Calculated properties

GGA-PBEsol gives the Σ3 symmetric tilt grain boundary with (112) boundary plane and [1-10] tilt axis in CsCl-type IrAl (pulled along its normal at 0 K with the lateral lattice held, 40-site bicrystal 4.2 Å across at its narrowest with boundaries 12 Å apart, 450 eV cutoff) (remark: not checked against measurements; usually a few % past an instability) an ideal tensile strength (ITS, max. normal stress) of 29.9 GPa.
r²SCAN predicts that RuSi (space group Pm-3m) (under a constant hydrostatic tension of 2 GPa, in tension along [100], other stresses relaxed, stress and strain counted from the hydrostatic state) (remark: not checked against measurements; in r2SCAN an instability sets in before the peak) has an ideal tensile strength σ_ideal at the first Cauchy stress maximum of 29.2 GPa and a critical engineering strain ε_c at peak tensile stress of 10.9 %.
r²SCAN gives cubic NbC (niobium carbide) (space group Fm-3m, no. 225) (in tension along [111], other stresses relaxed) (remark: this method missed its lab check; in r2SCAN an instability sets in before the peak) an ideal tensile strength σ_ideal at the first Cauchy stress maximum of 80.8 GPa and a σ_ideal/E of 0.178.
RPBE gives cubic KTaO₃ (potassium tantalate) (space group Pm-3m, no. 221) (cubic perovskite structure, in tension along [100], other stresses relaxed) (remark: the same calculation in r2SCAN missed its lab check; in r2SCAN an instability sets in before the peak) an ideal tensile strength σ_ideal at the first Cauchy stress maximum of 26.6 GPa.
GGA-PBEsol predicts that Pt (space group Fm-3m) (in tension along [111], other stresses relaxed) (remark: the same calculation in r2SCAN missed its lab check; sensitive to the electronic smearing; in r2SCAN an instability sets in before the peak) has an ideal tensile strength σ_ideal at the first Cauchy stress maximum of 26.8 GPa.
r²SCAN gives hexagonal Co (cobalt) (space group P6₃/mmc, no. 194) (in tension along [10-10], other stresses relaxed) (remark: the same calculation in PBEsol missed its lab check; this functional wrongly puts hcp cobalt above fcc, which may make its peak early; in PBEsol an instability sets in before the peak) an ideal tensile strength σ_ideal at the first Cauchy stress maximum of 23.8 GPa.
RPBE predicts that tetragonal NbAl₃ (niobium trialuminide) (space group I4/mmm, no. 139) (D022 structure, in tension along [100], other stresses relaxed) (remark: the same calculation in r2SCAN missed its lab check; in r2SCAN an instability sets in before the peak) has an ideal tensile strength σ_ideal at the first Cauchy stress maximum of 20.6 GPa.
GGA-PBEsol gives an ordered alloy with Si substituting for 1 of 32 Ge atoms in Ge (germanium) (space group Fd-3m, no. 227) (neutral Ge31Si cell of symmetry I-43m, in tension along [111], other stresses relaxed) (remark: not checked against measurements; earlier instabilities weren't tested) an ideal tensile strength σ_ideal at the first Cauchy stress maximum of 13.9 GPa, a critical engineering strain ε_c at peak tensile stress of 17.5 % and a Δσ_ideal/σ_ideal(pure host) of 2.0 %.
GGA-PBEsol gives an ordered alloy with Ir on 1 of 16 Ru sites in Ru (space group P63/mmc) (neutral Ru15Ir cell of symmetry P-6m2, in tension along [0001], other stresses relaxed) (remark: not checked against measurements; earlier instabilities weren't tested; the pure host has one before its peak) an ideal tensile strength σ_ideal at the first Cauchy stress maximum of 46.6 GPa, a critical engineering strain ε_c at peak tensile stress of 11.5 % and a Δσ_ideal/σ_ideal(pure host) of -2.3 %.